Simulation summary

VSi (P213) was studied in DFT-PBEsol, where its formation energy from the elements equals -0.53 eV/atom.

Within SevenNet-l3i5 (machine-learned potential), V5MoC4 (#83) is found to have a formation energy from the elements of -0.28 eV/atom.

Sr2LiPd4Sb3 (#115) was studied in DFT-r2SCAN, where its formation energy from the elements equals -0.87 eV/atom.

Within DFT-PBEsol, CaScZn2Ge2 (#164) is found to have a formation energy from the elements of -0.55 eV/atom.

SbICl6 (#113) was studied in r²SCAN+rVV10 (remark: doubtful: it includes the strain energy of another functional's geometry), where its formation energy from the elements equals -0.65 eV/atom.

AuPd2AgSn2 (#156) was studied in rMS-RPBEl, where its formation energy from the elements equals -0.28 eV/atom.

Within DFT-r2SCAN, ordered FeSn1.25Si0.75 (#5) (remark: doubtful: it includes the strain energy of another functional's geometry) is found to have a formation energy from the elements of 0.28 eV/atom.

Within DFT-HSE06, CdPbPSb (#24) (remark: doubtful: it includes the strain energy of another functional's geometry) is found to have a formation energy from the elements of 0.07 eV/atom.

Y4SbTe3 (#65) was studied in OFR2 (remark: doubtful: it includes the strain energy of another functional's geometry), where its formation energy from the elements equals -1.44 eV/atom.

Cd3ZnSTe3 (#160) was studied in PET-OMat-S (machine-learned potential), where its formation energy from the elements equals -0.48 eV/atom.

HfSnS4 (#10) was studied in SCAN (remark: doubtful: it includes the strain energy of another functional's geometry), where its formation energy from the elements equals -1.07 eV/atom.

RbKLiAs (#11) was studied in SOGGA (remark: doubtful: it includes the strain energy of another functional's geometry), where its formation energy from the elements equals -0.38 eV/atom.

BaRuN3 (Cmcm) was studied in OFR2, where its formation energy from the elements equals -0.45 eV/atom.

hexagonal Mn3Sn was studied in DFT-HSE06 (remark: doubtful: it includes the strain energy of another functional's geometry), where its formation energy from the elements equals 0.04 eV/atom.

LaMn2Sn2 (I4/mmm) was studied in DFT-r2SCAN, where its formation energy from the elements equals -0.48 eV/atom.

Within MACE-MPA-0 (machine-learned potential), YMn2GeSi (#107) is found to have a formation energy from the elements of -0.59 eV/atom.

Pb2Ge3HgTe6 (C2/m) was studied in DFT-PBEsol, where its formation energy from the elements equals -0.15 eV/atom.

MnAu2Ga (#47) was studied in DFT-PBEsol, where its formation energy from the elements equals -0.07 eV/atom.

LiSc4Ir2 (R-3m) was studied in rVV10 (remark: doubtful: it includes the strain energy of another functional's geometry), where its formation energy from the elements equals -0.69 eV/atom.

Within DFT (LDA), Ca3IrO6 (#225) (remark: doubtful: it includes the strain energy of another functional's geometry) is found to have a formation energy from the elements of -2.47 eV/atom.

Within optPBE-vdW, BaMgCu5P2 (#123) (remark: doubtful: it includes the strain energy of another functional's geometry) is found to have a formation energy from the elements of -0.37 eV/atom.

AgInZnGeTe4 (#82) was studied in PET-OMAD-S (machine-learned potential), where its formation energy from the elements equals -0.13 eV/atom.

Co6BGa2 (#189) (spins ferromagnetic) was studied in MS-B86bl (remark: doubtful: it includes the strain energy of another functional's geometry), where its formation energy from the elements equals -0.14 eV/atom.

Within RPA@r²SCAN, NiPtF6 (P312) is found to have a formation energy from the elements of -1.61 eV/atom.

Within TM, Hf2Sn2S5Se3 (#156) (remark: doubtful: it includes the strain energy of another functional's geometry) is found to have a formation energy from the elements of -1.03 eV/atom.

Cu2CdHfSe2Te2 (Fmm2) was studied in DFT-r2SCAN, where its formation energy from the elements equals -0.57 eV/atom.

Within OFR2, Fe6TlSn (#123) (remark: doubtful: it includes the strain energy of another functional's geometry) is found to have a formation energy from the elements of 0.27 eV/atom.

Within DFT-HSE06, Zr2OsSi2 (#12) is found to have a formation energy from the elements of -0.98 eV/atom.

Within DFT-PBEsol, W2CoNiAl4 (#123) is found to have a formation energy from the elements of -0.27 eV/atom.

Within optB88-vdW, VRh6In (P4/mmm) (remark: doubtful: it includes the strain energy of another functional's geometry) is found to have a formation energy from the elements of -0.27 eV/atom.

Within DFT-PBEsol, HfMoSiC3 (P3m1) is found to have a formation energy from the elements of 0.11 eV/atom.

CuAuBiSn2 (P3m1) was studied in DFT-PBEsol, where its formation energy from the elements equals -0.01 eV/atom.